With BEEF-vdW, we obtain for ordered Ga0.75Al0.25N (Fmm2) a theoretical widest gap near the Fermi level of 2.179 eV and a theoretical gap between filled and empty levels of 2.179 eV. In experiments on Ga0.75Al0.25N (alloy), the optical gap is 4.2 eV (film, nanostructure, 10 K, approximate absorption edge, waveguide layer in GaN quantum dot heterostructure, photoluminescence excitation). Calculations on HfV8MoW2 (P3m1) with PBEsol yield a theoretical band gap of 0.00 eV. With PBEsol+DMFT, we obtain for a neutral tungsten vacancy in manganese(II) tungstate (Cmcm) (supercell size: 36 atoms) (remark: not the ground state) a largest lasting moment of a d shell in the paramagnet of 4.831 μB and a largest instantaneous moment of a d shell of 4.848 μB. Calculations on a sheet of TiSnPtS6 (Cm) (2 layers) with HSE06 yield a theoretical band gap of 1.75 eV. With SOGGA, we obtain for the (101) surface of Ta3WMn2 (P4/mmm) (11.7 Å film) (remark: doubtful: it includes the strain energy of another functional's geometry) a surface energy of 3.65 J/m². Calculations on a (100)-oriented SnCdNaKS4 surface (I-4) (t_film = 10.5 Å) with SCAN+rVV10 yield a theoretical band gap of 2.29 eV. Calculations on N substituting for S in a sheet of HfSn2S2Se4 (1 in 6) with HSE06 (remark: doubtful: the k-mesh, or the interpolation on it, may be too coarse) yield a work function of 6.19 eV. Calculations on a (110)-oriented GaAu2Mn surface (Fm-3m) (t_film = 8.9 Å) with optPBE-vdW yield a net moment of 1.05 μB per atom.